| Compound | Space group | System | Functional | Remark | Result |
|---|---|---|---|---|---|
| O7Pb2Y2 | Fd-3m | - | GGA-PBE | - | volume per atom 14.4 Å^3/atom |
| AgCo3 | P-6m2 | - | vdW-DF2 | - | total magnetic moment per atom 1.20 Bohr magnetons per atom |
| NiCr2S2O10 | P-1 | - | PBE+U | - | a-axis length 5.014 Å; b lattice parameter 6.252 Å; c 6.389 Å |
| O8Si3Sn | Cmmm | +2.4% uniaxial deformation along [100], cell otherwise fixed | GGA-PBEsol | - | lowest q = 0 optical phonon frequency ν_opt (minus sign if imaginary) 182.0 cm^-1; relative permittivity εr (electronic contribution, averaged over directions) 3.794; long-wavelength index of refraction (isotropic average) 1.948 |
| Al3InN4 | P3m1 | P = 6 GPa | GGA-PBE | - | relative permittivity εr (electronic contribution, averaged over directions) 5.213 |
| As6GaIn5 | P-4m2 | P = 1 GPa | PBEsol0 | - | computed E_gap 1.16 eV |
| CdHgSSe | P3m1 | - | PET-OMAD-S (machine-learned potential) | - | G_Hill 14.38 GPa; Hill Young's modulus EH 39.66 GPa; single-crystal elastic constant C11 75.19 GPa; single-crystal elastic constant C12 48.99 GPa; single-crystal elastic constant C13 38.49 GPa; single-crystal elastic constant C33 88.17 GPa |
| GaInN2 | P4/mmm | on the lattice of GaScN2 | GGA-PBE | doubtful | average DOS within approximately ±0.2 eV of the Fermi level 0.086 states/eV per atom |
| FeCoNi6 | R-3m | - | SevenNet-l3i5 (machine-learned potential) | - | single-crystal elastic constant C11 344.2 GPa; single-crystal elastic constant C12 147.4 GPa; single-crystal elastic constant C13 90.93 GPa; single-crystal elastic constant C33 421.3 GPa; single-crystal elastic constant C44 38.06 GPa |
| Al4As2PSb | Pmm2 | at the lattice parameters of Ga4PAs2Sb | HSE06 | - | computed min. direct gap 1.390 eV |
| In2Ga5P7 | R3m | -0.75% biaxial strain in the (0001) plane | GGA-PBE | - | strain component in the direction normal to (0001) 0.341 % |
| AlCuPtRh | F-43m | P = 9 GPa | SevenNet-0 (machine-learned potential) | - | volume per atom 13.4 Å^3/atom |
| N5Ti4Zr | C2/m | -3% uniaxial deformation along [010], cell otherwise fixed | PET-OMat-S (machine-learned potential) | - | strain energy Es 13.56 meV/atom; uniaxial stress (tension positive) -14.82 GPa |
| CuAu-I ordered As2GaIn | - | -1.5% (001) biaxial strain | GGA-PBEsol | - | strain energy Es 3.370 meV/atom; average in-plane normal stress (+ tensile, − compressive) -1.409 GPa |
| TaTi3Si4 | Pmmm | - | GGA-PBE | - | average DOS within approximately ±0.2 eV of the Fermi level 0.584 states/eV per atom |
| B2CoFe | I-4m2 | -2.25% equibiaxial strain in (001), other strain components zero | GGA-PBE | - | average DOS within approximately ±0.2 eV of the Fermi level 0.526 states/eV per atom; DOS spin polarization near EF -45.02 %; maximum spin magnetic moment on a single atom 1.500 Bohr magnetons; strain energy Es 16.84 meV/atom; average in-plane normal stress (+ tensile, − compressive) -15.65 GPa |